DFT results

HCHO* → HCO* + H* on Ir(111) precovered with 7.8 CO/nm², cell cross-section 1.03 nm^2
functional: RPBE//rev-vdW-DF2
remark: not checked against measurements; the layer rearranges into a higher form than its reference, and a lower one may exist
reaction energy at infinite separation of the adsorbed species: -0.52 eV

reaction SiH3CH3* → SiH2CH3* + H* on Ni-terminated δ-Ni2Si(100) (axes b < a < c) precovered with 7.6 CH3 per nm², cell cross-section 1.05 nm^2
functional: rev-vdW-DF2
remark: not checked against measurements; the surface itself rearranges; the layer rearranges into a higher form than its reference, and a lower one may exist; the search may have missed a lower arrangement of the layer
reaction energy at infinite separation of the adsorbed species: 0.19 eV

reaction HfCp2(NH)Cl2* → HfCp2Cl2* + NH* on Hf/N-terminated HfN(100)
functional: rev-vdW-DF2
remark: this method puts whole depositions too far uphill
reaction energy at infinite separation of the adsorbed species: 1.37 eV

SnO2 (amorphous), reaction Sn-O + NH3 → Sn-NH2 + H-O of one molecule with one Sn-O bond, one bond selected for low ETS, r = 2.01 Å, CN(attacked Sn) = 6 O, CN(leaving O) = 3 Sn, θ(Sn–O–Sn) = 132° and 138° relative to the bond
functional: rev-vdW-DF2 on r²SCAN+rVV10 geometries
remark: the same calculation in r2SCAN+rVV10 missed its lab check on reaction energies; a learned potential made the glass; other bonds change too; the search is unsure in glasses with a metal; the attacked bond doesn't fully break
ΔrE relative to the infinitely separated molecule and glass, negative if exoergic: -0.05 eV

Ge(111) whose top-layer Ge atoms each carry one F, etch step (*Ge)2GeF2 + Br2(g) → (*Ge)GeBrF2 + *GeBr (Br2 breaking the Ge-Ge back bond; once the site has reacted with 1 F2), 1.25 nm^2 surface supercell
functional: HSE06-D3(BJ)//r²SCAN+rVV10
remark: not checked against measurements; an adsorbed atom starts beneath the surface; other bonds change too
lowest reaction energy found among the sites, separated reactants to product: -0.87 eV

H loss from cyclic C(CHCH)CHCHCHCH* to cyclic C(CHC)CHCHCHCH* and adsorbed H on Al-terminated Ni2Al3(10-11)
functional: optB88-vdW//rev-vdW-DF2
remark: not checked against measurements
reaction energy at infinite separation of the adsorbed species: -0.25 eV

the reaction AlH2(acac)* → AlH(acac)* + H* on Al-terminated NiAl(100), acac: acetylacetonate
functional: optB88-vdW//rev-vdW-DF2
remark: this method puts whole depositions too far uphill; a bond is so stretched that an adsorbate may be little more than its pieces
reaction energy at infinite separation of the adsorbed species: -0.01 eV

HCN–H bond-breaking step CH2N* → HCN* + H* on Al-terminated D023-ZrAl3(110)
functional: RPBE//rev-vdW-DF2
remark: not checked against measurements
reaction energy at infinite separation of the adsorbed species: 0.70 eV